PET-OMat-S (machine-learned potential) predicts that Na2ZrSeO6 (R-3) (+2% biaxial strain in the (0001) plane) has a V/N of 12 Å³ per atom.

PET-OMat-S (machine-learned potential) predicts that Hf2Ni3CuGa2 (P3m1) (+1.5% uniaxial strain along [0001]) has a V/N of 15 Å³ per atom.